barium zinc phosphide BaZn2P2 in P-3m1, trigonal, on the lattice of SrZn2P2 / HSE06@PBE / theoretical bandgap: 1.08 eV
LaHgPO in P4/nmm, tetragonal / HSE06 / theoretical smallest valence-to-conduction band gap at the same k-point: 1.009 eV / hole effective mass (harmonic mean over directions): 0.359 mₑ / Hill-averaged shear modulus GH: 31.62 GPa / E_VRH: 82.80 GPa / elastic stiffness constant C11: 164.1 GPa / elastic stiffness constant C12: 44.61 GPa